Simulation summary

compound & case & functional & remark & result \\
\hline
hydroxylated MgO(111), with 13.1 bridging OH per nm² & reaction OH* + CF3COOH → O2CCF3* + H2O (surface group's replacement), 0.91 nm² cell & r²SCAN+rVV10 & not checked against measurements; a barrierless path may exist; a higher saddle may lie on the way; a lower path may exist; the saddle covers only a later part of the step; the saddle covers only part of the step; the saddle may be that of another motion & E_a,rev (from an intermediate) 1.12 eV \\
(111) BaF₂ surface & reaction Ba(PMe3)* + 2 F* → Ba vacancy + BaF2(PMe3)(g) at a top Ba atom (originally bonded to 7 F), 1.48 nm² surface cell & rev-vdW-DF2//r²SCAN+rVV10 & not checked against measurements & E_des of the etch product 5.38 eV \\
monoclinic HfO₂(1̄11) ALD starting surface with 2.3 terminal hydroxyls and 2.3 bridging hydroxyls (OH) per nm² & reaction O-Ta(NtBu)(NEt2)2* + H2O → O-Ta(NtBu)(NEt2)(OH)* + HNEt2 (co-reactant's ligand exchange; following O-H* + Ta(NtBu)(NEt2)3 → O-Ta(NtBu)(NEt2)2* + HNEt2; the grafted Ta is bonded to two O of the surface), 1.31 nm² surface cell & HSE06-D3(BJ)//r²SCAN+rVV10 & r2SCAN+rVV10 missed its lab check on barriers; a higher saddle may lie on the way; the barrier may be largely the molecule's release from another site & E_a from the adsorbed state 1.15 eV; apparent barrier referenced to separated reactants -0.01 eV; E_a,rev (from an intermediate) 1.08 eV \\
H-terminated Ge(001)-(2×1) except at the reaction site & reaction Cl* + H* → HCl(g) (recombinative desorption) at facing atoms of two dimer rows (Ge-Cl and Sn-H), 2.56 nm² surface cell & rev-vdW-DF2//r²SCAN+rVV10 & r2SCAN+rVV10 missed its lab check on barriers & energy barrier 1.71 eV; reverse activation barrier measured from the adsorbed final state 0.03 eV; ΔE‡_overall, largest rise from any state to a subsequent one, desorption step included 1.88 eV \\
glassy In₂O₃ & O atom (bonded to 4 In at 2.21 to 2.38 Å), defect-free, melt-quenched sample 6 & HSE06 on r²SCAN geometries & such values missed their lab check; a learned potential made the glass & C_Q(¹⁷O) 3.10 MHz \\
free-standing wz-ZnO(0001) (bulk space group P6_3mc, thickness of 6 cation layers) & 2×2 slab, positive and negative faces covered with OH⁻ and H⁺, respectively, at 1 per 36 Å² each & r²SCAN on r²SCAN+rVV10 geometries & not checked against measurements; unsure, as the film's gap is nearly or fully closed in r2SCAN+rVV10; sensitive to the arrangement of H & vacuum level on the side the polarization points toward minus that on the opposite side -3.84 eV \\
amorphous In-Ga-Zn-O (In:Ga:Zn = 1:4:1) & Ga atom (bonded to 4 O; 3.23 Å from the defect) at an O vacancy (charge +2; the missing O was bonded to 1 In and 2 Ga; nearest metals Ga at 2.6 Å, In at 2.6 Å, Ga at 2.8 Å, Ga at 3.0 Å and Ga at 3.2 Å) & r2SCAN & not checked against measurements; a learned potential made the glass; without the cell's charged background, about 0.2 eV higher per unit of positive charge; with the core hole its sign may differ & initial-state contribution to the Ga 1s binding energy shift from the average over Ga atoms in the defect-free film 0.26 eV; change in the atom's initial-state Ga 1s binding energy on introducing the defect 0.20 eV \\
amorphous In-Ga-Zn-O (In:Ga:Zn = 3:1:1) & In atom (with a share of the trapped electrons; neighbours O at 2.12, 2.16, 2.18 and 2.44 Å; nearest metal Ga at 2.70 Å; 1.44 Å from the defect) at an O vacancy with one H 2.9 Å away (charge -1; as H on metal; the missing O was bonded to 2 In, 1 Ga and 1 Zn; the metals nearest to the vacant site are In at 1.4 Å, Ga at 1.7 Å, In at 2.5 Å, Zn at 2.5 Å and In at 3.6 Å) & r2SCAN & such values missed their lab check, which had only other elements; a learned potential made the glass; metals trap two of the electrons, and in HSE06 such forms are almost never as stable as charge +1 & ¹¹⁵In C_Q -212 MHz; quadrupole asymmetry parameter η 0.57 \\
atomic chlorine on the Ni-terminated (100) surface of δ-Ni₂Si (lattice axes b < a < c), precovered with 5.7 CO per nm² & surface cell area 1.05 nm² & RPBE//rev-vdW-DF2 & the same calculation in rev-vdW-DF2 missed its lab check on clean surfaces & ΔE_ads (negative for stable adsorption) -2.62 eV; change in E_ads with respect to the pristine surface (positive = less strongly bound) 0.46 eV \\
polar Pca2₁ ZrO₂ with cation-site fractions of 6.25% Mg and 12.5% Ta & fully relaxed at zero stress, one Zr₂₆Ta₄Mg₂O₆₄ special quasirandom structure, uniform switching path that exchanges the polar and spacer layers & r2SCAN & the same calculation in r2SCAN+rVV10 missed its lab check; another path to the same state is lower; real films switch at far lower fields & E_c,int from the path's maximum slope, forward direction 6.1 MV/cm; E_c,int from the path's maximum slope, backward direction 7.6 MV/cm \\
formation of solid Ni₃Al via 3 Ni(CO)₄(g) + Al(CH₃)₃(g) → Ni₃Al(s) + 12 CO(g) + 3 CH₃(g) & - & RPBE//rev-vdW-DF2 & this method missed its lab check, putting depositions too far uphill & electronic energy change of the reaction, ΔE 11.30 eV; free energy of reaction, ΔG_r, at 200 °C and a partial pressure of 1 bar for each gas 3.37 eV; free energy of reaction, ΔG_r, at 300 °C and a partial pressure of 1 bar for each gas 1.88 eV; free energy of reaction, ΔG_r, at 400 °C and a partial pressure of 1 bar for each gas 0.42 eV \\
zircon-type ZrSiO₄ & V_O-V_O associate, charge +1, spin 1/2, about C2v symmetry, nucleus: Si with 2 O at 1.65 Å, with the most spin & DD-PBE0 on HSE06 geometries & the isotropic part lacks core polarization & isotropic part of the ²⁹Si hyperfine tensor 67.7 MHz; A_dip(²⁹Si) (A∥ = A_iso + 2A_dip) -33.5 MHz \\
interstitial H near the interface of Al2O3 on Ge(001) & 2.2 Å into the Ge from interface 2, the lower (001) face of Ge against Al2O3, bonded to 1 O at charge +1, bonded to 1 Ge at charge -1 & HISS & one site in one model; a metastable level in HSE06; the same calculation in HSE06 missed its lab check & defect level (0/-1) above E_V of germanium 0.51 eV \\
inward migration of H at the PtSi(011) surface with Si termination & a, b, c labelled so that b < a < c, most weakly bound adatom of the H layer at 10.1 atoms per square nanometre (8 per cell), all other adatoms left adsorbed, from the lowest-energy site on the surface to the lowest-energy site no deeper than 2.37 Å & r²SCAN+rVV10 on rescaled rev-vdW-DF2 geometries & not checked against measurements; metastable, as a structure with two adatoms bonded lies lower & overall activation energy (no ZPE) 1.50 eV \\
H₃PO₄-mediated Si–Ge bond hydrolysis in SiH₃–GeH₃ (SiGe cluster model) in water & 1 M etchant, +3 explicit H2O, direct reaction, no adduct formed & PBE0-D3(BJ)/SMD//B3LYP-D4 & this method missed its lab check; ωB97M-V's barriers for Ge and SiGe are far above those from measured etch rates & ΔG‡(25 °C, largest rise from reactants or any earlier minimum) 116.5 kJ mol⁻¹; lg(k/s⁻¹) per bond from Eyring theory at 25 °C and c(etchant) = 1 mol/L -7.6 \\
pre-reaction complex of the gas-phase oxidative addition Co(CO)₃ + HBr → CoHBr(CO)₃ & doublet state & ωB97X-D3(BJ) & - & entropy with respect to the infinitely separated reactants (298 K, 1 bar) -113.2 J/(mol K); net charge of the first reactant fragment from Hirshfeld population analysis -0.21 e; integrated spin density on the atoms of reactant 1 0.98 \\